Br2ClPSc2 [Pmmm, orthorhombic] by PBE → density of states within about 0.4 eV of the Fermi level 0.326 states/eV per atom, shear modulus (Hill average) 32.90 GPa, Young's modulus (Hill average) 82.66 GPa, highest zone-centre vibration of the computed cell 248.7 cm⁻¹, energy of mixing from Sc2PBr3 and Sc2PCl3 in the P4/mmm structure 20.01 meV/atom
D03 triiron aluminide, zinc-on-aluminum substitution, 1 out of 8 by WC (remark: doubtful: the average over energy may be far from the value at the Fermi level itself, and can even change the other way) → density of states within about 0.4 eV of the Fermi level 1.076 states/eV per atom, spin polarisation near the Fermi level -16.76 %
Ga4AsSb3 [R3m], neutral As vacancy, 32-atom cell by PBEsol (remark: doubtful) → density of states within about 0.4 eV of the Fermi level 0.161 states/eV per atom
CaN2 (calcium diazenide) [I4/mmm, tetragonal], strontium-on-calcium substitution, 1 out of 8 by PBEsol → density of states within about 0.4 eV of the Fermi level 0.451 states/eV per atom
δ-titanium hydride [Fm-3m, cubic], neutral hydrogen monovacancy, cell size N_atoms = 48 by PBEsol → density of states within about 0.4 eV of the Fermi level 0.463 states/eV per atom
Al3In [I4/mmm], Pb substituting for Al (site 2 of 2), 1 in 24 by PBEsol → density of states within about 0.4 eV of the Fermi level 0.445 states/eV per atom
N2NbTa [Pm, monoclinic], neutral tantalum monovacancy (site 3 of 3), cell size N_atoms = 24 by revTPSS → density of states within about 0.4 eV of the Fermi level 0.248 states/eV per atom
As2BeGe [R3m, rhombohedral] by PBE → density of states within about 0.4 eV of the Fermi level 0.073 states/eV per atom
NbSe8TaW2 [Pmm2, orthorhombic], arsenic-on-selenium substitution (site 3 of 4), 1 out of 16 by PBE+D3(BJ) → density of states within about 0.4 eV of the Fermi level 0.418 states/eV per atom
NbWB4 [P-6m2], neutral B vacancy (site 5 of 6), 48-atom cell by PBE → density of states within about 0.4 eV of the Fermi level 0.206 states/eV per atom
In3N4Y [Pm-3m, cubic], silicon-on-nitrogen substitution (next to 4 In and 2 Y), 1 out of 16 by r2SCAN → density of states within about 0.4 eV of the Fermi level 0.121 states/eV per atom
AgAu7In3Ni5 [Amm2, orthorhombic], arsenic-on-indium substitution (next to 10 Au and 2 Ni), 1 out of 6 by PBE → density of states within about 0.4 eV of the Fermi level 0.655 states/eV per atom
HfN3NbZr [P21/m, monoclinic] by PBE → density of states within about 0.4 eV of the Fermi level 0.338 states/eV per atom
AuTl2 [I4/mcm, tetragonal] by r2SCAN → density of states within about 0.4 eV of the Fermi level 0.411 states/eV per atom
Au2Y3 [P4/mbm, tetragonal] by PBEsol → density of states within about 0.4 eV of the Fermi level 1.080 states/eV per atom
AuGaLi [F-43m, cubic], copper-on-lithium substitution, 25% Cu-doped by PBEsol → density of states within about 0.4 eV of the Fermi level 0.408 states/eV per atom
S2Sb4SeTe3 [Cm, monoclinic] by LDA → density of states within about 0.4 eV of the Fermi level 0.312 states/eV per atom
Ru5Pt3 [P-6m2], Au substituting for Pt (next to 9 Pt and 3 Ru), 16.7% Au by PBEsol → density of states within about 0.4 eV of the Fermi level 0.988 states/eV per atom
Mo18B11P [Amm2] by LDA → density of states within about 0.4 eV of the Fermi level 0.567 states/eV per atom
NiAl (nickel monoaluminide) [R-3m, rhombohedral], palladium-on-nickel substitution, +1.6% equibiaxial strain in (0001) ∥ cubic {111}, replacing 1 in every 16 by r2SCAN → density of states within about 0.4 eV of the Fermi level 0.448 states/eV per atom
NbWSe4 [P-6m2], neutral Se-on-W antisite, under -2.4% of biaxial strain in the (0001) plane, 24-atom cell by PBE+D3(BJ) → density of states within about 0.4 eV of the Fermi level 0.580 states/eV per atom
CoGa12Ir3 [Amm2, orthorhombic] by LDA → density of states within about 0.4 eV of the Fermi level 0.288 states/eV per atom
HfN4Ti2Zr [C2/m, monoclinic], neutral hafnium monovacancy, cell size N_atoms = 32 by PBEsol → density of states within about 0.4 eV of the Fermi level 0.322 states/eV per atom
AgCl6LiTc [R3, rhombohedral], nickel-on-lithium substitution, 1 out of 4 by r2SCAN (remark: doubtful: the cells may be in different spin or electronic states, so their differences needn't come from the stated change) → density of states within about 0.4 eV of the Fermi level 0.144 states/eV per atom, spin polarisation near the Fermi level -49.00 %, net spin moment of the cell 3.024 μB, largest spin moment on one atom 1.977 μB